DFT results

According to r²SCAN, perovskite MnO3V has a density of 4.77 g/cm³ and a cohesive energy of 5.67 eV/atom.

At the r²SCAN level, Ag2BaMgPt2 [Cmmm] shows a density of 9.95 g/cm³, a cohesive energy of 3.93 eV/atom and a states at Fermi level of 0.302 per eV per atom.